r2SCAN predicts that AlBe<sub>2</sub>F<sub>7</sub> (space group C2) has a mass density of 2.85 g/cm^3, an E<sub>compound</sub> − E<sub>competing</sub> phases of 21 meV atom⁻¹ and an energy of cohesion of 5.36 eV per atom.